With DFT-LDA, we obtain for Zr3C2N in I4/mmm a formation energy of -1.40 eV/atom.

With GGA-PBEsol, we obtain for ordered Ba₀.₅Sr₀.₅Zn₂InGa in No. 38 a formation energy of -0.32 eV/atom.